Computed values

antipolar o-Hf0.5Zr0.5O2 (Pbca) with 9.38% Cd cation substitution compensated by 4.69% vacancies on the O sublattice, no applied stress, one SQS realization with cell contents Zr15Hf14Cd3O61 by r²SCAN (remark: not checked against measurements) -> shortest edge of the pseudocubic cell 5.059 Å, middle edge of the pseudocubic cell 5.128 Å, longest edge of the pseudocubic cell 5.211 Å
monoclinic (P21/c) ZrO2 with Ti on 6.25% of the cation sites, clamped to the polar phase's (001) plane at -2% biaxial strain, in its own lowest orientation, one quasi-random Zr30Ti2O64 cell by r2SCAN+rVV10 (remark: not checked against measurements) -> shortest edge of the pseudocubic cell 4.940 Å, middle edge of the pseudocubic cell 5.159 Å, longest edge of the pseudocubic cell 5.342 Å
(In, Ta):HfO2, antipolar orthorhombic Pbca, In/(all cations) = 6.25%, Ta/(all cations) = 6.25%, no applied stress, one SQS realization with cell contents Hf28In2Ta2O64 by r²SCAN (remark: not checked against measurements) -> shortest edge of the pseudocubic cell 5.004 Å, middle edge of the pseudocubic cell 5.062 Å, longest edge of the pseudocubic cell 5.226 Å
monoclinic (P21/c) ZrO2 with Ba on 6.25% of the cation sites and compensating vacancies on 3.12% of the O sites, clamped to the polar phase's (111) plane at 0% biaxial strain, in its own lowest orientation, one quasi-random Zr30Ba2O62 cell by LDA (remark: not checked against measurements; the monoclinic phase is strongly distorted) -> shortest edge of the pseudocubic cell 4.906 Å, middle edge of the pseudocubic cell 5.068 Å, longest edge of the pseudocubic cell 5.271 Å
(Y, Ta):ZrO2, antipolar orthorhombic Pbca, Y/(all cations) = 6.25%, Ta/(all cations) = 6.25%, in-plane cell vectors of the polar phase's (001) plane scaled by -2% biaxial strain, own orientation of lowest energy, one special quasi-random Zr28Y2Ta2O64 cell by PBEsol (remark: not checked against measurements) -> shortest edge of the pseudocubic cell 4.957 Å, middle edge of the pseudocubic cell 5.155 Å, longest edge of the pseudocubic cell 5.256 Å
t-phase ZrO2 (P42/nmc) with 12.5% Sm (cation-site basis) and 3.12% compensating O vacancies (O-site basis), no applied stress, one SQS realization with cell contents Zr28Sm4O62 by r²SCAN (remark: not checked against measurements) -> shortest edge of the pseudocubic cell 5.162 Å, middle edge of the pseudocubic cell 5.163 Å, longest edge of the pseudocubic cell 5.193 Å
antipolar ZrO2 (orthorhombic, Pbca, No. 61) with cation-site occupancies of 6.25% Y and 3.12% Ti and a compensating O-site vacancy fraction of 1.56%, no applied stress, one SQS realization with cell contents Zr29Y2TiO63 by r2SCAN+rVV10 (remark: not checked against measurements) -> shortest edge of the pseudocubic cell 5.057 Å, middle edge of the pseudocubic cell 5.084 Å, longest edge of the pseudocubic cell 5.266 Å
t-phase Hf0.5Zr0.5O2 (P42/nmc) with 12.5% Y (cation-site basis) and 3.12% compensating O vacancies (O-site basis), in-plane cell vectors of the polar phase's (001) plane scaled by 0% biaxial strain, own orientation of lowest energy, one special quasi-random Hf14Zr14Y4O62 cell by r²SCAN (remark: not checked against measurements; the tetragonal cell is distorted, and is tetragonal only on average) -> shortest edge of the pseudocubic cell 5.090 Å, middle edge of the pseudocubic cell 5.127 Å, longest edge of the pseudocubic cell 5.273 Å
Y-doped polar orthorhombic ZrO2 (Pca2₁) with Y on 6.25% of cation sites and charge-compensating vacancies on 1.56% of O sites, in-plane cell vectors of the polar phase's (001) plane scaled by +3% biaxial strain, own orientation of lowest energy, one special quasi-random Zr30Y2O63 cell by LDA (remark: not checked against measurements) -> shortest edge of the pseudocubic cell 4.927 Å, middle edge of the pseudocubic cell 5.183 Å, longest edge of the pseudocubic cell 5.377 Å
antipolar o-ZrO2 (Pbca) with 3.12% Be cation substitution compensated by 1.56% vacancies on the O sublattice, no applied stress, one SQS realization with cell contents Zr31BeO63 by r2SCAN+rVV10 (remark: not checked against measurements) -> shortest edge of the pseudocubic cell 5.019 Å, middle edge of the pseudocubic cell 5.094 Å, longest edge of the pseudocubic cell 5.267 Å
antipolar o-Hf0.5Zr0.5O2 (Pbca) with 6.25% Sm cation substitution compensated by 1.56% vacancies on the O sublattice, no applied stress, one SQS realization with cell contents Hf15Zr15Sm2O63 by r2SCAN+rVV10 (remark: not checked against measurements) -> shortest edge of the pseudocubic cell 5.034 Å, middle edge of the pseudocubic cell 5.100 Å, longest edge of the pseudocubic cell 5.261 Å
antipolar o-Hf0.5Zr0.5O2 (Pbca) with 3.12% Mg cation substitution compensated by 1.56% vacancies on the O sublattice, in-plane cell vectors of the polar phase's (111) plane scaled by +1% biaxial strain, own orientation of lowest energy, one special quasi-random Zr16Hf15MgO63 cell by r2SCAN+rVV10 (remark: not checked against measurements) -> shortest edge of the pseudocubic cell 5.045 Å, middle edge of the pseudocubic cell 5.093 Å, longest edge of the pseudocubic cell 5.266 Å
HfO2 (monoclinic, P21/c), on a (011) polar-phase template at +3% epitaxial strain, each phase in its own minimum-energy orientation by PBEsol (remark: not checked against measurements) -> shortest edge of the pseudocubic cell 4.888 Å, middle edge of the pseudocubic cell 5.039 Å, longest edge of the pseudocubic cell 5.385 Å
tetragonal (P42/nmc) HfO2 with Ti on 12.5% of the cation sites, clamped to the polar phase's (001) plane at 0% biaxial strain, in its own lowest orientation, one quasi-random Hf28Ti4O64 cell by PBEsol (remark: not checked against measurements; the tetragonal cell is distorted, and is tetragonal only on average) -> shortest edge of the pseudocubic cell 4.977 Å, middle edge of the pseudocubic cell 5.056 Å, longest edge of the pseudocubic cell 5.208 Å
tetragonal (P42/nmc) ZrO2 with Y on 12.5% of the cation sites and compensating vacancies on 3.12% of the O sites, with the dopants filling adjacent cation planes in turn, normal to the polar phase's a axis, supercell of Zr28Y4O62, σij = 0 for all components by HSE06 (remark: not checked against measurements; the tetragonal cell is distorted, and is tetragonal only on average) -> shortest edge of the pseudocubic cell 5.107 Å, middle edge of the pseudocubic cell 5.136 Å, longest edge of the pseudocubic cell 5.177 Å
ZrO2 (monoclinic, P21/c), on a (011) polar-phase template at +1% epitaxial strain, each phase in its own minimum-energy orientation by r2SCAN+rVV10 (remark: not checked against measurements) -> shortest edge of the pseudocubic cell 5.005 Å, middle edge of the pseudocubic cell 5.262 Å, longest edge of the pseudocubic cell 5.323 Å
O-deficient, Be-doped monoclinic ZrO2 (P21/c), 3.12% of cation sites holding Be and 1.56% of O sites empty for charge neutrality, in-plane cell vectors of the polar phase's (111) plane scaled by +2% biaxial strain, own orientation of lowest energy, one special quasi-random Zr31BeO63 cell by r2SCAN+rVV10 (remark: not checked against measurements) -> shortest edge of the pseudocubic cell 4.965 Å, middle edge of the pseudocubic cell 5.139 Å, longest edge of the pseudocubic cell 5.341 Å
Hf0.5Zr0.5O2, tetragonal, S.G. P42/nmc, 6.25% of cation sites occupied by Ge, in-plane cell vectors of the polar phase's (111) plane scaled by +2% biaxial strain, own orientation of lowest energy, one special quasi-random Hf15Zr15Ge2O64 cell by r2SCAN+rVV10 (remark: not checked against measurements; the tetragonal cell is distorted, and is tetragonal only on average) -> shortest edge of the pseudocubic cell 5.059 Å, middle edge of the pseudocubic cell 5.118 Å, longest edge of the pseudocubic cell 5.234 Å
Pbcn-phase Hf0.5Zr0.5O2, in-plane cell vectors of the polar phase's (001) plane scaled by -3% biaxial strain, own orientation of lowest energy, one special quasi-random Hf16Zr16O64 cell by r²SCAN (remark: not checked against measurements) -> shortest edge of the pseudocubic cell 4.899 Å, middle edge of the pseudocubic cell 5.109 Å, longest edge of the pseudocubic cell 5.818 Å
12.5 cat.% Gd + 6.25 cat.% Ce co-doped tetragonal ZrO2 (P42/nmc) with compensating O vacancies on 3.12% of O sites, no applied stress, one SQS realization with cell contents Zr26Gd4Ce2O62 by r²SCAN (remark: not checked against measurements; the tetragonal cell has distorted in this method) -> shortest edge of the pseudocubic cell 5.175 Å, middle edge of the pseudocubic cell 5.182 Å, longest edge of the pseudocubic cell 5.235 Å
monoclinic (P21/c) ZrO2 with Yb on 6.25% of the cation sites and compensating vacancies on 1.56% of the O sites, stress-free, one quasi-random Zr30Yb2O63 cell by LDA (remark: not checked against measurements) -> shortest edge of the pseudocubic cell 5.103 Å, middle edge of the pseudocubic cell 5.188 Å, longest edge of the pseudocubic cell 5.253 Å
monoclinic (P21/c) Hf0.5Zr0.5O2 with S on 3.12% of the anion sites, no applied stress, one SQS realization with cell contents Hf16Zr16O62S2 by r²SCAN (remark: not checked against measurements) -> shortest edge of the pseudocubic cell 5.149 Å, middle edge of the pseudocubic cell 5.263 Å, longest edge of the pseudocubic cell 5.266 Å
Ba-doped polar orthorhombic ZrO2 (Pca2₁) with Ba on 3.12% of cation sites and charge-compensating vacancies on 1.56% of O sites, in-plane cell vectors of the polar phase's (001) plane scaled by -3% biaxial strain, own orientation of lowest energy, one special quasi-random Zr31BaO63 cell by r2SCAN+rVV10 (remark: not checked against measurements) -> shortest edge of the pseudocubic cell 4.910 Å, middle edge of the pseudocubic cell 5.133 Å, longest edge of the pseudocubic cell 5.346 Å
O-deficient, Fe-doped monoclinic Hf0.5Zr0.5O2 (P21/c), 12.5% of cation sites holding Fe and 3.12% of O sites empty for charge neutrality, no applied stress, one SQS realization with cell contents Hf14Zr14Fe4O62 by PBEsol (remark: not checked against measurements) -> shortest edge of the pseudocubic cell 5.103 Å, middle edge of the pseudocubic cell 5.157 Å, longest edge of the pseudocubic cell 5.286 Å
polar orthorhombic (Pca21) Hf0.5Zr0.5O2 with La on 6.25% of the cation sites and compensating vacancies on 1.56% of the O sites, clamped to the polar phase's (001) plane at -1% biaxial strain, in its own lowest orientation, one quasi-random Hf15Zr15La2O63 cell by PBEsol (remark: not checked against measurements) -> shortest edge of the pseudocubic cell 5.010 Å, middle edge of the pseudocubic cell 5.137 Å, longest edge of the pseudocubic cell 5.219 Å
aluminum and gallium co-doped monoclinic ZrO2 (P21/c) on 6.25% and 6.25% of cation sites respectively, with 3.12% of O sites vacant for charge compensation, no applied stress, one SQS realization with cell contents Zr28Al2Ga2O62 by PBEsol (remark: not checked against measurements) -> shortest edge of the pseudocubic cell 5.102 Å, middle edge of the pseudocubic cell 5.154 Å, longest edge of the pseudocubic cell 5.289 Å
O-deficient, Al-doped monoclinic HfO2 (P21/c), 6.25% of cation sites holding Al and 1.56% of O sites empty for charge neutrality, in-plane cell vectors of the polar phase's (001) plane scaled by -2% biaxial strain, own orientation of lowest energy, one special quasi-random Hf30Al2O63 cell by r²SCAN (remark: not checked against measurements) -> shortest edge of the pseudocubic cell 4.910 Å, middle edge of the pseudocubic cell 5.139 Å, longest edge of the pseudocubic cell 5.346 Å
Sc:HfO2 in the non-polar Pbcn phase, with Sc on 6.25% of cation sites and compensating V_O on 1.56% of O sites, in-plane cell vectors of the polar phase's (001) plane scaled by -3% biaxial strain, own orientation of lowest energy, one special quasi-random Hf30Sc2O63 cell by r2SCAN+rVV10 (remark: not checked against measurements) -> shortest edge of the pseudocubic cell 4.868 Å, middle edge of the pseudocubic cell 5.067 Å, longest edge of the pseudocubic cell 5.772 Å
Ge-doped monoclinic ZrO2 (P21/c) with 9.38% of cation sites substituted, no applied stress, one SQS realization with cell contents Zr29Ge3O64 by r²SCAN (remark: not checked against measurements) -> shortest edge of the pseudocubic cell 5.125 Å, middle edge of the pseudocubic cell 5.137 Å, longest edge of the pseudocubic cell 5.386 Å
tetragonal (P42/nmc) ZrO2 with Si on 3.12% of the cation sites and uncompensated vacancies on 1.56% of the O sites, stress-free, one quasi-random Zr31SiO63 cell by LDA (remark: not checked against measurements) -> shortest edge of the pseudocubic cell 5.030 Å, middle edge of the pseudocubic cell 5.035 Å, longest edge of the pseudocubic cell 5.061 Å
HfO2, tetragonal, S.G. P42/nmc, cation sites 12.5% La and 6.25% Mo, no applied stress, one SQS realization with cell contents Hf26La4Mo2O64 by r²SCAN (remark: not checked against measurements; the tetragonal cell is distorted, and is tetragonal only on average) -> shortest edge of the pseudocubic cell 5.144 Å, middle edge of the pseudocubic cell 5.145 Å, longest edge of the pseudocubic cell 5.337 Å
t-phase HfO2 (P42/nmc) with 6.25% Y (cation-site basis) and 1.56% compensating O vacancies (O-site basis), in-plane cell vectors of the polar phase's (111) plane scaled by +1% biaxial strain, own orientation of lowest energy, one special quasi-random Hf30Y2O63 cell by r²SCAN (remark: not checked against measurements; the tetragonal cell is distorted, and is tetragonal only on average) -> shortest edge of the pseudocubic cell 5.096 Å, middle edge of the pseudocubic cell 5.099 Å, longest edge of the pseudocubic cell 5.206 Å